gas-phase reaction Te(NMe2)2 → Te(NMe2) + NMe2 by a collision-limit estimate on ωB97M(2)//PBE0-D3(BJ) (remark: not checked against measurements) → log10(k∞,max/s⁻¹) at 200 °C -0.3, log10(k∞,max/s⁻¹) at 300 °C 3.2, log10(k∞,max/s⁻¹) at 400 °C 5.7
gas-phase reaction SiCl3(OMe) → SiCl3 + OMe by a collision-limit estimate on ωB97M(2)//PBE0-D3(BJ) (remark: not checked against measurements) → log10(k∞,max/s⁻¹) at 200 °C -35.6, log10(k∞,max/s⁻¹) at 300 °C -26.1, log10(k∞,max/s⁻¹) at 400 °C -19.4
gas-phase reaction PMe2(SiMe3) → PMe2 + SiMe3 by a collision-limit estimate on r2SCAN-D4//PBE0-D3(BJ) (remark: not checked against measurements) → log10(k∞,max/s⁻¹) at 200 °C -11.2, log10(k∞,max/s⁻¹) at 300 °C -6.0, log10(k∞,max/s⁻¹) at 400 °C -2.3
gas-phase reaction Mn(guan)2 → Mn(guan) + guan, guan: N,N'-diisopropyl-2-dimethylamidoguanidinato by a collision-limit estimate on ωB97M-V//PBE0-D3(BJ) (remark: not checked against measurements) → log10(k∞,max/s⁻¹) at 200 °C -22.5, log10(k∞,max/s⁻¹) at 300 °C -14.8, log10(k∞,max/s⁻¹) at 400 °C -9.3